Experimentally, YOH (fcc) has an optical gap of 3.6 eV (film, direct allowed transitions, approximate value). RS-DDH gives YOH (R-3m, no. 166) a computed energy gap of 4.70 eV.
When BaNi2P2 (122 type, I4/mmm) at ambient pressure is measured, the band gap is 0 eV (a metal, no gap). r²SCAN+SOC predicts that BaNi2P2 (barium nickel phosphide) (I4/mmm, no. 139) (pressure: 4.5 GPa) has a computed energy gap of 0.00 eV.
HSE03 gives CsRb3Se2 (cesium rubidium selenide) (P-4m2, no. 115) a computed energy gap of 2.36 eV.
DFT (PBEsol) gives Nb8Ag (I4/mmm) (+0.5% biaxial strain in the (001) plane) a computed energy gap of 0.00 eV.
HISS predicts that the Au-Mg-In compound Au4Mg3In5 (P-43m, no. 215) has a computed energy gap of 0.00 eV.
GW (G0W0 from PBE) predicts that Ga3P2As (P3m1, no. 156) has a computed energy gap of 1.80 eV.
r2SCAN meta-GGA gives TaNbAs2P2 (P1, no. 1) a computed energy gap of 0.00 eV.
LC-ωPBE predicts that Mo2SSe2Te (R3m, no. 160) (biaxially strained by -2.4% in the (0001) plane) has a computed energy gap of 4.81 eV.